Calculated properties

Q: What does r2SCAN+SOC give for grumiplucite (HgBi2S4) (remark: The undoped crystal's own electrons and holes change the coefficient by 10 μV/K or more up to 10¹⁸ per cm³ at 900 K, and the second set's often at heavier doping and lower temperature too. Those values hang on the gap, and on giving electrons and holes the same relaxation time. r2SCAN usually makes a gap too narrow. HSE06 gives these bands a gap of 1.35 eV)?
A: The undoped Seebeck coefficient with scattering by density of states (600 K) is -708 μV/K and the undoped Seebeck coefficient with scattering by density of states (900 K) is -510 μV/K.

Task: estimate the r2SCAN+SOC result for the barium copper tin sulfide BaCu2SnS4 (C2) (remark: The undoped crystal's own electrons and holes change the coefficient by 10 μV/K or more up to 10¹⁸ per cm³ at 900 K, and the second set's often at heavier doping and lower temperature too. Those values hang on the gap, and on giving electrons and holes the same relaxation time. r2SCAN usually makes a gap too narrow. HSE06 gives these bands a gap of 2.13 eV).
Answer: undoped Seebeck coefficient with scattering by density of states (900 K) -655 μV/K

Q: What does r2SCAN+SOC give for hexagonal WC (remark: The undoped crystal's own electrons and holes change the coefficient by 10 μV/K or more up to 10²¹ per cm³ at 300 K, up to 10²¹ at 600 K and up to 10²¹ at 900 K, and the second set's often at heavier doping and lower temperature too. Those values hang on the overlap, and on giving electrons and holes the same relaxation time. r2SCAN can close a real gap. HSE06 gives these bands no gap)?
A: The undoped Seebeck coefficient with scattering by density of states (300 K) is 1 μV/K, the undoped Seebeck coefficient with scattering by density of states (600 K) is -2 μV/K and the undoped Seebeck coefficient with scattering by density of states (900 K) is -4 μV/K.

Task: estimate the HSE06+SOC result for Ba5Cd2Sb4O2 (C2/m).
Answer: undoped Seebeck coefficient with scattering by density of states (300 K) -126 μV/K, undoped Seebeck coefficient with scattering by density of states (600 K) -162 μV/K and undoped Seebeck coefficient with scattering by density of states (900 K) -184 μV/K